harmonic transition-state theory on r2SCAN+rVV10//rev-vdW-DF2 predicts that MoOF(a) → MoF(a) + O(a) on the Mo(111) facet (remark: the same calculation in rev-vdW-DF2 missed its lab check on barriers) has a log10 of the forward rate coefficient in s⁻¹ at 200 °C of 3.7, a log10 of the forward rate coefficient in s⁻¹ at 300 °C of 5.4, a log10 of the forward rate coefficient in s⁻¹ at 400 °C of 6.5 and a 300 °C reverse rate constant per site at unit coverages, log10(k/s⁻¹) of 6.8.
harmonic transition-state theory on RPBE//rev-vdW-DF2 gives Al(CH3)2(a) + RuCl2(CO)3(a) → Al(CH3)2Cl(a) + RuCl(CO)3(a) on a Ru(0001) surface (remark: only an estimate, as no saddle converged) a base-10 logarithm of the per-site forward rate constant in s⁻¹ at 200 °C and unit coverages of 5.6, a base-10 logarithm of the per-site forward rate constant in s⁻¹ at 300 °C and unit coverages of 6.6, a base-10 logarithm of the per-site forward rate constant in s⁻¹ at 400 °C and unit coverages of 7.3 and a 300 °C reverse rate constant per site at unit coverages, log10(k/s⁻¹) of 8.2.
harmonic transition-state theory on RPBE//rev-vdW-DF2 gives the reaction MoOCl4* → MoOCl3* + Cl* on Si-terminated tetragonal MoSi2(112) precovered with 16.9 Si per nm² (1.24 nm² cell) (remark: the surface itself rearranges; the layer rearranges into a lower form than its reference; the layer has a lower arrangement that the search missed; the saddle has no imaginary mode on a rigid slab; counts from the reactant's rearranged layer; the saddle is mainly another motion than the bond's breaking; may be too fast, as any rise to the separated fragments isn't counted) a log10 of the forward rate coefficient in s⁻¹ at 200 °C of 11.1, a log10 of the forward rate coefficient in s⁻¹ at 300 °C of 11.4 and a log10 of the forward rate coefficient in s⁻¹ at 400 °C of 11.6.
harmonic transition-state theory on RPBE//rev-vdW-DF2 predicts that CH3C(N)CHO(a) → CH3C(N)CO(a) + H(a) on the Cu(111) facet has a log10 of the forward rate coefficient in s⁻¹ at 200 °C of 3.2, a log10 of the forward rate coefficient in s⁻¹ at 300 °C of 5.0, a log10 of the forward rate coefficient in s⁻¹ at 400 °C of 6.3 and a 300 °C reverse rate constant per site at unit coverages, log10(k/s⁻¹) of 9.5.
harmonic transition-state theory on rev-vdW-DF2 predicts that the reaction iPr-amd* → CH3CH(CH2)NC(CH3)NCH(CH3)CH3* + H* on Al-terminated θ-CuAl2(001) (iPr-amd: N,N'-diisopropylacetamidinate) (remark: this method missed its lab check on barriers) has a log10 of the forward rate coefficient in s⁻¹ at 200 °C of -0.7, a log10 of the forward rate coefficient in s⁻¹ at 300 °C of 1.6, a log10 of the forward rate coefficient in s⁻¹ at 400 °C of 3.2 and a 300 °C reverse rate constant per site at unit coverages, log10(k/s⁻¹) of 2.8.
harmonic transition-state theory on RPBE//rev-vdW-DF2 predicts that the reaction CH3C(O)CHCHCHCH* + O* → CH3C(O)CHCCHCH* + OH* on Ir(111) has a base-10 logarithm of the per-site forward rate constant in s⁻¹ at 200 °C and unit coverages of -1.4, a base-10 logarithm of the per-site forward rate constant in s⁻¹ at 300 °C and unit coverages of 1.2, a base-10 logarithm of the per-site forward rate constant in s⁻¹ at 400 °C and unit coverages of 3.0 and a 300 °C reverse rate constant per site at unit coverages, log10(k/s⁻¹) of 0.0.
harmonic transition-state theory on optB88-vdW//rev-vdW-DF2 predicts that TiCl2* + H* → TiCl* + HCl* over the Al-terminated γ-TiAl (110) surface (remark: the same calculation in rev-vdW-DF2 missed its lab check on barriers) has a base-10 logarithm of the per-site forward rate constant in s⁻¹ at 200 °C and unit coverages of -12.4, a base-10 logarithm of the per-site forward rate constant in s⁻¹ at 300 °C and unit coverages of -7.7, a base-10 logarithm of the per-site forward rate constant in s⁻¹ at 400 °C and unit coverages of -4.4 and a 300 °C reverse rate constant per site at unit coverages, log10(k/s⁻¹) of 12.1.
harmonic transition-state theory on rev-vdW-DF2 gives the surface reaction Ta(NH3)Br5(a) → Ta(NH2)Br5(a) + H(a) on the N termination of ε-TaN(10-11) (remark: this method missed its lab check on barriers) a log10 of the forward rate coefficient in s⁻¹ at 200 °C of 10.8, a log10 of the forward rate coefficient in s⁻¹ at 300 °C of 11.1, a log10 of the forward rate coefficient in s⁻¹ at 400 °C of 11.3 and a 300 °C reverse rate constant per site at unit coverages, log10(k/s⁻¹) of -1.7.